Formula & Symmetry & Case & Theory & Remark & E$_{surf}$ [J/m^2] \\
\hline
(110) Pt1 Ta1 surface & P4/nmm & 7.1-Å-thick slab & DFT (PBEsol) & - & 2.23 \\
(11$\bar{2}$0) Ca1 Cl6 Sb1 Tl1 surface & P312 & 10.5-Å-thick slab & SevenNet-l3i5 (machine-learned potential) & - & 0.14 \\
(110) Ag3 Y4 Zn1 surface & P4/mmm & 12.6-Å-thick slab & DFT (PBEsol) & - & 1.15 \\
(010) C4 Hf1 Mo1 Nb2 surface & C2/m & 7.9-Å-thick slab & optPBE-vdW & doubtful: it includes the strain energy of another functional's geometry & 3.11 \\
(10$\bar{1}$0) Cd6 S2 Se3 Te1 surface & P31m & 19.3-Å-thick slab & DFT-LDA & doubtful: it includes the strain energy of another functional's geometry & 0.48 \\
(101) Ag4 Rh1 Sc5 surface & P4/mmm & 13.0-Å-thick slab & hybrid DFT (HSE06) & doubtful: it includes the strain energy of another functional's geometry & 1.35 \\
Zr3MnAl3Si2 & P-62m & (10-10) surface, 5.7 Å film & hybrid DFT (HSE06) & doubtful: it includes the strain energy of another functional's geometry & 1.75 \\
(10$\bar{1}$0) Au2 Cu1 Sc3 Zn3 surface & P$\bar{6}$2m & 18.2-Å-thick slab & SCAN+rVV10 & doubtful: it includes the strain energy of another functional's geometry & 1.88 \\
YCo2Ga2 & I4/mmm & (100) surface, 6.0 Å film & HSEsol & doubtful: it includes the strain energy of another functional's geometry & 2.20 \\
(001) C2 Rh1 U2 surface & I4/mmm & 6.2-Å-thick slab & mBEEF & doubtful: it includes the strain energy of another functional's geometry & 1.83 \\
Sr3CoC3N3 & P63/m & (0001) surface, 10.7 Å film & DFT (PBEsol) & - & 0.66 \\
(111) Cu3 Sn1 surface & Pm$\bar{3}$m & 8.8-Å-thick slab & hybrid DFT (HSE06) & doubtful: it includes the strain energy of another functional's geometry & 0.78 \\
(001) As2 S1 Sc3 surface & Immm & 11.3-Å-thick slab & DFT (PBEsol) & - & 1.54 \\
(001) Ir1 V11 surface & Immm & 18.7-Å-thick slab & vdW-DF-C09 & doubtful: it includes the strain energy of another functional's geometry & 3.31 \\
(100) O4 Sc4 Se4 Ti1 surface & C2/m & 13.1-Å-thick slab & HSEsol & doubtful: it includes the strain energy of another functional's geometry & 0.97 \\
(100) Nb7 Ti1 surface & I4/mmm & 6.9-Å-thick slab & r2SCAN+SOC & doubtful: it includes the strain energy of another functional's geometry & 2.17 \\